O monovacancy next to 2 Al substituted for 2 Hf near the interface of amorphous In2O3 capped with amorphous HfO2, 0.0 angstroms inside the HfO2 (amorphous) from interface 1; r2SCAN (remark: one site in one model; a metastable level in HSE06; the defect moves or rebonds away from this site; a nearby site is lower; a lower state of another sort isn't counted; the same calculation in HSE06 missed its lab check); thermodynamic charge-state transition energy (+1/0) measured from the valence band top of amorphous In2O3: 0.66 eV